Calculations on ordered CsNbI1.5Br1.5 in Amm2 (ε_biax = +1% in the (001) plane, all other strains zero) with DFT-LDA yield a strain-induced change in total energy of 1.090 meV atom⁻¹ and an average in-plane stress (σxx + σyy)/2 (tensile > 0) of 0.525 GPa.